First-principles data

With DD-PBE0 on HSE06 geometries, we obtain for a defect pair of N incorporated on the C sublattice and antisite Si on the C sublattice (NC–SiC) in 4H-SiC (4H polytype, charge 0, spin 1/2, on the hexagonal site of C and the quasi-cubic site of C, about Cs symmetry, nucleus: C with 4 Si at 1.85 to 1.89 Å, 1.87 Å from the atom with the most spin, mean of 2 alike) (remark: this charge is never the stable one) an isotropic ¹³C hyperfine coupling constant of 23.2 MHz, a ¹³C anisotropic hyperfine parameter b (A∥ = a + 2b) of 2.26 MHz and a Voronoi spin population of the atom of 0.032 electrons.
Calculations on Ti on La's site in hexagonal La2O3 (P-3m1) (charge 0, spin 1/2, about Cs symmetry, nucleus: O with 1 Ti at 1.91 Å and 3 La at 2.50 to 2.58 Å, 1.91 Å from the atom with the most spin, mean of 2 alike) with PBEsol on HSE06 geometries yield a ¹⁷O A_iso of 3.33 MHz, an anisotropic ¹⁷O hyperfine coupling constant b (A∥ = a + 2b) of -0.67 MHz, a ¹⁷O quadrupolar coupling constant CQ of -0.31 MHz and a Voronoi spin population of the atom of 0.001 electrons.